Calculated properties

Task: estimate the r²SCAN result for Sr2MgPt3Si4 (space group P-4m2).
Answer: electric field gradient Vzz at Sr 2.74 ×10²¹ V/m², Sr quadrupolar asymmetry parameter ηQ 0.53, Sr quadrupolar coupling magnitude 20.2 MHz, Sr NQR frequency ν_NQR (highest line) 3.29 MHz, electric field gradient Vzz at Mg -0.27 ×10²¹ V/m² and Mg quadrupolar asymmetry parameter ηQ 0.00

Task: estimate the r2SCAN+rVV10 result for Li2TlInTe4 (space group I-4).
Answer: electric field gradient Vzz at Tl 0.26 ×10²¹ V/m², Tl quadrupolar asymmetry parameter ηQ 0.00, electric field gradient Vzz at In 0.77 ×10²¹ V/m², In quadrupolar asymmetry parameter ηQ 0.00, In quadrupolar coupling magnitude 14.5 MHz and In NQR frequency ν_NQR (highest line) 2.41 MHz

Q: What does r²SCAN give for CsNa(BF4)2 (space group R-3)?
A: The electric field gradient Vzz at Cs is 4.94 ×10²¹ V/m², the Cs quadrupolar asymmetry parameter ηQ is 0.00, the Cs quadrupolar coupling magnitude is 0.410 MHz, the Cs NQR frequency ν_NQR (highest line) is 0.088 MHz, the electric field gradient Vzz at Na is 0.096 ×10²¹ V/m² and the Na quadrupolar asymmetry parameter ηQ is 0.00.

Q: What does r²SCAN give for LaMn2GeC (space group Cmcm)?
A: The electric field gradient Vzz at C is -2.14 ×10²¹ V/m² and the C quadrupolar asymmetry parameter ηQ is 0.30.

Q: What does r2SCAN+U give for Mg2MnSbO6 (space group P21/m)?
A: The electric field gradient Vzz at Mn is -2.56 ×10²¹ V/m², the Mn quadrupolar asymmetry parameter ηQ is 0.47, the Mn quadrupolar coupling magnitude is 20.4 MHz, the Mn NQR frequency ν_NQR (highest line) is 5.89 MHz, the electric field gradient Vzz at Sb is 15.6 ×10²¹ V/m² and the Sb quadrupolar asymmetry parameter ηQ is 0.61.

Q: What does r²SCAN give for CaY3Pt4 (space group Pm)?
A: The electric field gradient Vzz at Ca is -1.28 ×10²¹ V/m², the Ca quadrupolar asymmetry parameter ηQ is 0.49, the Ca quadrupolar coupling magnitude is 1.27 MHz and the Ca NQR frequency ν_NQR (highest line) is 0.265 MHz.

Task: estimate the r²SCAN result for Mn3Ni12Ga (space group P4/mmm).
Answer: electric field gradient Vzz at Ga 0.04 ×10²¹ V/m², Ga quadrupolar asymmetry parameter ηQ 0.00, Ga quadrupolar coupling magnitude 0.180 MHz and Ga NQR frequency ν_NQR (highest line) 0.090 MHz

Task: estimate the r2SCAN+rVV10 result for C14H14CdN2O5S2 (space group C2/c).
Answer: electric field gradient Vzz at S -21.8 ×10²¹ V/m², S quadrupolar asymmetry parameter ηQ 0.85, S quadrupolar coupling magnitude 36.6 MHz and S NQR frequency ν_NQR (highest line) 20.4 MHz